HSE06@PBE gives α-LiSiNO a computed band gap of 6.86 eV.

HSE06@PBE predicts that the (112̄0) surface of LiNbS₃ in R3c, No. 161 (12.6 Å thin film) has a computed band gap of 1.90 eV.

GLLB-SC predicts that a sheet of Bi2Sb2S3Te3 in Cm (2 layers) has a computed band gap of 0.90 eV.

revPBE gives a 2D sheet of TaNbW₂S₈ a computed band gap of 0.00 eV.